Within r²SCAN+rVV10 with HSE06 band edges, RuSi (110) [P2$_{1}$3] contacted by LaMg (110) [Pm-3m] (remark: this method failed a lab check: a barrier's change between two metals on one substrate) is found to have an electron barrier of 0.45 eV and a hole barrier of 0.25 eV.